crystal	symmetry	case	method	remark	result
bare TiSi₂(001) in the C54 phase	-	reaction [C4H9S]* + MoCl5 → Cl* + [C4H9S]MoCl4 at a full inhibitor layer of butanethiol (bound by BuSH → C4H9S* + H*; 5.1 per nm²), 1.57 nm² periodic slab, gas held at 10 Pa	transition-state theory on r²SCAN+rVV10	not checked against measurements; each molecule is taken to wait as the bound ion; other bonds change too; the slab has a lower form; with estimated vibrations	Arrhenius activation energy of the gaseous product's desorption step, 400 °C 1.59 eV; log10(A_des / s⁻¹) for the gaseous product at 400 °C 21.2; log10 of the desorption rate constant of the gaseous product in s⁻¹ at 400 °C 9.3
Ta(NtBu)(NEt2)3 adsorbed on hydroxylated α-Al2O3(0001), with 15.3 bridging OH per nm²	-	coverage 0.73 × 10¹⁴ cm⁻², molecular state	r²SCAN+rVV10	-	slab deformation energy 0.01 eV; E_def(adsorbate) 0.08 eV; interaction energy of adsorbate and substrate frozen in their adsorbed geometries -1.28 eV; ΔE_c,nl on adsorption (nonlocal dispersion term) -0.93 eV
pseudomorphic Cu on W(100)	-	1 monolayer	r²SCAN+rVV10	the slab's magnetism may be an artefact	work function Φ 4.94 eV; shortest interfacial bond length to substrate W 2.60 Å; atoms-in-molecules (AIM) charge per atom of the first layer -0.28 e; absolute Hirshfeld spin moment per atom of the top layer 0.11 μB; top-layer d-band centroid relative to the Fermi energy -2.65 eV
germanium (100) surface, initially bare with p(2×2) buckled dimers, with 12.5 × 10¹⁴ F atoms/cm² adsorbed	-	removal of one surface atom as GeF4(g), surface area of 1.28 nm² per cell	r²SCAN+rVV10	not checked against measurements; a rebuilt layer, which a real surface needn't reach; an upper bound	energy cost of removal at the easiest site found, with any ligands abstracted from the surface 2.22 eV
SiH₃Br/W(110) adsorption system	-	-	rev-vdW-DF2	some starts fell apart, so it may be short-lived	smallest bond length between Si of the adsorbate and W of the surface 2.51 Å; smallest bond length between H of the adsorbate and W of the surface 1.82 Å; longest intra-adsorbate Si-H bond length 1.75 Å; Si–Br bond length in the adsorbate 2.23 Å
a-HfO₂ with a surface OH coverage of 6.7 per nm²	-	reaction APTES → C9H22NO3Si* + H* (by N-H scission; APTES = (3-aminopropyl)triethoxysilane), 1.19 nm² periodic slab, gas held at 10 Pa	transition-state theory on r²SCAN+rVV10	this method missed its lab check on sticking probabilities; a by-product's leaving isn't counted; a higher saddle may lie on the way; an unconfirmed saddle; one patch of a glass that a learned potential made; the product can fall back, so it assumes a further step that takes 1 s; with estimated vibrations	log10(net TOF / s⁻¹) at 150 °C, without competing reactions -11.7; log10(net TOF / s⁻¹) at 250 °C, without competing reactions -9.5; log10(net TOF / s⁻¹) at 350 °C, without competing reactions -9.2; log10(net TOF / s⁻¹) at 450 °C, without competing reactions -10.3
the aqueous cleavage of the Si-O bond of Si(OH)F2-OSi(OH)3 (a cluster model of SiO2) by F⁻	-	3 further explicit waters, etchant at 1 mol/L, associative path	ωB97M-V/SMD//B3LYP-D4	this method missed its lab check	gas-phase ΔE_el part of the activation Gibbs energy at 25 °C 136.2 kJ/mol; continuum solvation correction ΔΔG_solv to the free-energy barrier at 25 °C -65.0 kJ/mol; ΔZPE term of the free-energy barrier ΔG‡ at 25 °C -9.5 kJ/mol; thermal enthalpy contribution to the Gibbs free energy of activation at 25 °C -7.2 kJ/mol; −TΔS contribution to ΔG‡ at 25 °C 16.8 kJ/mol
amorphous In-Ga-Zn oxide (In:Ga:Zn = 1:1:4)	-	Zn atom (neighbours O at 1.88, 1.89 and 1.93 Å; nearest metal Ga at 2.77 Å; 2.05 Å from the defect) at an O vacancy (charge +2; the missing O was bonded to 1 In and 3 Zn; nearest metals Zn at 1.9 Å, Zn at 2.1 Å, In at 2.2 Å, Zn at 2.5 Å and Zn at 3.6 Å)	r²SCAN ΔSCF	not checked against measurements; a learned potential made the glass; without the cell's charged background, about 0.2 eV higher per unit of positive charge	Zn 2p core-level binding energy shift relative to the Zn average in the defect-free film 1.03 eV
the gas-phase dissociative electron attachment e⁻ + GaCl2(OH) → GaCl(OH) + Cl⁻	-	-	ωB97M-V//ωB97X-D3(BJ)	not checked against measurements	thermochemical threshold E_th(0 K) 0.60 eV
zinc-blende SiGe	-	B interstitial, ordered compound, not a random alloy, M_tot(q = +1) = 0 μB, M_tot(q = 0) = 1 μB, q = 0 in a local, not global, energy minimum	HISS	one charge is never the lowest (negative U); one vibration describes it poorly; from an extrapolated curve; such values missed their lab check	Huang–Rhys factor on the q = 0 potential energy surface, starting from the q = +1 structure 38
amorphous In-Ga-Zn oxide (In:Ga:Zn = 1:2:1)	-	O atom (bonded to 3 Ga at 1.84 to 1.93 Å) (the lower in coupling of 2 such), defect-free, quenched sample 3	HSE06 on r²SCAN geometries	such values missed their lab check; a learned potential made the glass	C_Q (e²qQ/h) of ¹⁷O 4.71 MHz
amorphous SiO2 with 4.1 OH per nm²	-	reaction O-H* + Hf(NMe2)4 → O-Hf(NMe2)3* + HNMe2 (Hf(NMe2)4 = tetrakis(dimethylamido)hafnium) at a full inhibitor layer of 1,2,4-triazole (bound by triazole + OH* → C2H2N3* + H2O; 3.4 per nm²), 1.45 nm² cell	ωB97M-V//r²SCAN+rVV10	not checked against measurements; a higher saddle may lie on the way; an unconfirmed saddle; one patch of a glass that a learned potential made; the slab has a lower form	apparent activation energy relative to the separated reactants -0.36 eV; activation energy from the adsorbed state 0.84 eV
near-interface Si dangling bond with two C and one N back-bonds at nitrided SiO₂ on 4H-SiC(112̄0)	-	0.6 Å into the 4H-SiC from interface 1, total charge +1, reaction: Si-H + H on an anion → bare Si + H2	HISS	one path at one site in one model; the same calculation in HSE06 missed its lab check	E_a (forward) 2.32 eV; backward barrier 0.49 eV; E_FS − E_IS 1.82 eV
adsorbed atomic Au on Al/Au-terminated AuAl(101̄) (P21/m phase)	-	ideal truncation of the bulk, most favorable termination, lattice angle β = 92°	PBEsol + transition-state theory with r²SCAN vibrations	the same calculation in r2SCAN missed its lab check on pure metals' adatoms; a lower path may exist; may depend on the cell's size; this ideal face wouldn't be stable in equilibrium	log10[D_d (cm²/s)] across [010] at T = 300 °C -7.1
cyclo[CH2CH2CH2CHCH] adsorbed on Si/Ti-terminated Ti5Si3(0001)	-	-	RPBE//rev-vdW-DF2	the same calculation in rev-vdW-DF2 missed its lab check on binding energies; its magnetic state may differ from rev-vdW-DF2's; the program warned about an electronic state	Gibbs free energy change on adsorption (harmonic) at 200 °C and 10 Pa 0.63 eV; Gibbs free energy change on adsorption (harmonic) at 300 °C and 10 Pa 0.91 eV; Gibbs free energy change on adsorption (harmonic) at 400 °C and 10 Pa 1.19 eV
hexagonal silicon carbide	P6₃mc, hexagonal	Ge substituting for C at the (0001) single Shockley-type stacking fault, (4,2) in Zhdanov notation,, 6H stacking, Zhdanov indices ordered towards the Si face, total charge 0 e	PBEsol on r²SCAN geometries	not checked against measurements	segregation energy at the site closest to the fault plane (negative = bound) 0.009 eV; minimum segregation energy among sites near the fault, negative if attractive 0.006 eV
Ag-doped Cu Σ5 (310)[001] symmetric tilt grain boundary (fcc)	-	one impurity atom per 0.81 nm²	DFT-PBEsol	only its sign in r2SCAN was checked against measurements	change in ideal work of separation per segregant atom, Rice-Wang thermodynamic model, segregant remaining at its as-fractured site (negative if embrittling) 0.13 eV
AlN(0001) with three NH₂ and one NH₃ per four surface Al atoms	-	tricarbonyl(cycloheptatriene)molybdenum adsorbed, 1.00 nm² periodic slab, gas held at 10 Pa	transition-state theory on r²SCAN+rVV10	not checked against measurements; the polar slab has an unscreened field	log10 of the fractional coverage of physisorbed or chemisorbed intact molecules in equilibrium with the gas at 250 °C, not counting reactions -7.7
SiF₄ on θ-TaN(0001), clean Ta-terminated slab	-	coverage 1.12 × 10¹⁴ cm⁻², molecular state	rev-vdW-DF2	the surface is metastable, as it has a lower form; at best metastable, as a reacted form is lower in r2SCAN+rVV10	shortest F_ads–Ta_surf bond distance 2.21 Å
amorphous In-Ga-Zn oxide (In:Ga:Zn = 1:3:6)	-	O atom (neighbours Ga at 1.90 Å (which has 4 O), Zn at 1.92 Å (4 O), Zn at 2.03 Å (4 O), Zn at 2.09 Å (5 O)), defect-free, quenched sample 3, 1 eV broadening, energy scale calibrated to ZnO's measured peak	r²SCAN with a full core hole	not checked against measurements; a learned potential made the glass	maximum cross-section σ_max of the 1st of 2 O K-edge absorption peaks 1.06 Mb; O K-edge absorption cross section at the 2nd of 2 peaks 0.86 Mb
non-crystalline InGaZnO₄	-	O atom (bonded to 1 In, 1 Ga and 1 Zn at 1.89 to 2.12 Å), quenched sample no. 1, free of defects	HSE06 on r²SCAN geometries	such values missed their lab check; a learned potential made the glass	C_Q (e²qQ/h) of ¹⁷O -3.09 MHz
an O vacancy with added N near the interface of amorphous SiO2 on amorphous InGaZnO4	-	3.3 Å into the amorphous InGaZnO4 from interface 1	HISS	one site in one model; a metastable level in HSE06; the glass itself may hold the carrier; includes a wider rearrangement of the stack; an unsure charge correction; its depth differs with its charge; the same calculation in HSE06 missed its lab check	+3/+2 CTL referenced to the VBM of amorphous InGaZnO₄ 3.05 eV
trisilylamine adsorbed on amorphous Si3N4 with 4.3 NH2 and 4.3 NH per nm²	-	coverage 0.86 × 10¹⁴ cm⁻², molecular state	RPBE-D3//r²SCAN+rVV10	not checked against measurements; one small patch, and a learned potential made the glass; the surface is metastable, as it has a lower form	ΔE_ads (negative means binding) -0.73 eV
SiN* on the Ni-terminated δ-Ni₂Si(100) surface (axes b < a < c)	-	-	optB88-vdW//rev-vdW-DF2	the same calculation in rev-vdW-DF2 missed its lab check	formation energy relative to NH₃(g), SiH₄(g) and H₂(g) -0.06 eV
[Hf(C₂H₆O₇P₂)(H₂O)₆]²⁺(aq)	-	square antiprismatic, singlet, ligand bound by 2 phosphoryl O, protonated at alcohol O and phosphoryl O ×2; ligand, in any protonation state: 1-hydroxyethane-1,1-diphosphonate	B3LYP-D4/C-PCM with no outer waters	-	shortest bond length from Hf to the ligand's phosphoryl O 2.086 Å; longest bond length from Hf to the ligand's phosphoryl O 2.109 Å; r_min(Hf–O_water) 2.245 Å; longest Hf–water bond distance 2.290 Å
gaseous V(NMe2)2	-	name: bis(dimethylamido)vanadium	ωB97M-V//ωB97X-D3(BJ)	a ground state's spin is unsure	V 3d AO contribution to the excess-electron MO (optimized anion) 66 %; V 4s AO contribution to the excess-electron MO (optimized anion) 27 %; portion of the geometry-optimised anion's extra-electron orbital falling outside the shells occupied in the free atoms 4 %; r_rms of the extra electron's orbital in the relaxed anion 1.7 Å
wurtzite GaN with Mg on 4.17% of the cation sites and Ge on 4.17% of the cation sites	-	stress-free, one quasi-random Ga44Mg2Ge2N48 cell	DFT (r2SCAN)	not checked against measurements	cell length a 3.188 Å; c-axis lattice parameter 5.188 Å
aluminum at the coincidence-lattice interface of rhodium (111) with the (0001) face of β-phase Si₃N₄	-	1.56 nm² of interface per solute atom, surface cell ratio 25:3, relative rotation 30°, residual Si₃N₄ strain 2% / 2%	RPBE	the same calculation in r2SCAN missed its lab check; an idealized interface, with no sites tried inside the Si3N4	change in Griffith work of interfacial separation per solute atom (Rice-Wang, negative if embrittling), solute on the rhodium fracture surface 0.07 eV
gas-phase dissociation Sn(NHMe)(NEtMe)⁻ → Sn(NHMe) + NEtMe⁻	-	-	ωB97M-V//ωB97X-D3(BJ)	not checked against measurements	dissociation energy at 0 K 2.31 eV
solid Ti2(C6H15NSi)2(NMe2)4 (C6H15NSi has SMILES CC[Si]([N-2])(CC)CC)	-	2 formula units per primitive cell of the P21/c molecular crystal	r²SCAN-D4//rev-vdW-DF2	the same calculation in rev-vdW-DF2 missed its lab check on differences between like compounds; melting and decomposition are ignored; this method overstates metal-organics' vapor pressures, on average over tenfold	base-10 logarithm of the vapor pressure in Pa at 25 °C -5.4; base-10 logarithm of the vapor pressure in Pa at 200 °C 2.9; base-10 logarithm of the vapor pressure in Pa at 250 °C 4.2; base-10 logarithm of the vapor pressure in Pa at 300 °C 5.3; temperature for a sublimation pressure of 1 Torr 448 K
baddeleyite (zirconia)	-	pair made of a H interstitial and a vacancy on the O sublattice, charge -1, on the O site with 4 Zr at 2.15 to 2.27 Å, atom: Zr with 1 H at 1.99 Å and 6 O at 2.09 to 2.29 Å, 2.0 Å from the defect	PBEsol ΔSCF on r²SCAN geometries	such values missed their lab check, which had only other elements	Zr 3d core-level shift (CLS) referenced to the ideal bulk crystal -1.36 eV
amorphous 2:1:3 indium-gallium-zinc oxide	-	O atom (bonded to 1 In and 3 Zn; 3.16 Å from the defect) at an O vacancy (charge +2; the missing O was bonded to 1 In, 1 Ga and 2 Zn; nearest metals Zn at 1.8 Å, In at 2.1 Å, Zn at 2.5 Å, Ga at 2.7 Å and Zn at 3.1 Å)	LAK on r²SCAN geometries	such values missed their lab check; a learned potential made the glass; includes a lasting rearrangement of the glass	C_Q (e²qQ/h) of ¹⁷O 2.77 MHz